Computed values

Task: estimate the DFT (r2SCAN) result for trigonal KRuInH6 in P312.
Answer: ΔE(VB1–VB2) 0.12 eV

Task: estimate the r2SCAN+rVV10 result for orthorhombic K2Cu2VTe4 in C222.
Answer: closest V–Te contact distance 2.58 Å, closest Cu–Te contact distance 2.59 Å and closest K–Te contact distance 3.64 Å

Task: estimate the DFT (r2SCAN) result for hexagonal CrCo7 in P-6m2.
Answer: bandwidth of hyperbolic dispersion 0.00 eV and mean imaginary part of the interband dielectric function from 800 to 2500 nm 56

Q: What does DFT (r2SCAN) give for Ti3WB4 in Pm?
A: The electron occupation of the 3d subshell per titanium atom is 2.9, the EF-referenced center of mass of the occupied Ti 3d partial DOS is -2.03 eV, the electron occupation of the 5d subshell per tungsten atom is 4.9, the EF-referenced center of mass of the occupied W 5d partial DOS is -3.04 eV, the electron occupation of the 2p subshell per boron atom is 2.6 and the EF-referenced center of mass of the occupied B 2p partial DOS is -3.94 eV.

Task: estimate the r2SCAN+rVV10 result for monoclinic Cs2Cu2PaSe4 in C2/m.
Answer: occupied Pa 5f band center relative to the valence band maximum -0.97 eV, electron occupation of the 4p subshell per selenium atom 4.8 and occupied Se 4p band center relative to the valence band maximum -3.58 eV

Q: What does DFT (r2SCAN) give for RaRuF6 in R-3m?
A: The net magnetic moment μ is 0.00 μB per atom.

Task: estimate the DFT (r2SCAN) result for monoclinic LuBiO3 in C2/c.
Answer: calculated band gap Eg 3.33 eV

Task: estimate the DFT (r2SCAN) result for hexagonal Y3Mg3Rh2Au in P-62m.
Answer: bare plasma frequency ωpl 3.31 eV, Fermi-surface rms average of vF 4.04 ×10⁵ m/s, figure of merit ρ0λ 20.2 ×10⁻¹⁶ Ω m², smallest intraband plasma frequency 2.76 eV, maximum plasma frequency 4.21 eV and resistivity scaling figure of merit ρλ for the best axis 12.1 ×10⁻¹⁶ Ω m²

Task: estimate the r2SCAN+rVV10 result for monoclinic C8H4KNO2 in P2_1/c.
Answer: elastic stiffness constant C11 20.3 GPa, elastic stiffness constant C12 11.1 GPa, elastic stiffness constant C13 10.2 GPa, elastic stiffness constant C22 21.2 GPa, elastic stiffness constant C23 11.5 GPa and elastic stiffness constant C33 35.1 GPa

Q: What does DFT (r2SCAN) give for cubic Hf3ZrCN3 in Pm-3m?
A: The average volume per atom is 11.9 A^3/atom.

Q: What does hybrid DFT (HSE06) give for trigonal KMgRuCl6 in P312?
A: The size of the largest magnetic moment inside any ruthenium atomic sphere is 0.76 μ_B.

Q: What does r2SCAN+U give for cubic Rb4SrNp3O12 in Im-3m?
A: The mean atoms-in-molecules (AIM) charge on Rb is 0.85 e, the mean atoms-in-molecules (AIM) charge on Sr is 1.65 e, the mean atoms-in-molecules (AIM) charge on Np is 2.83 e and the mean atoms-in-molecules (AIM) charge on O is -1.13 e.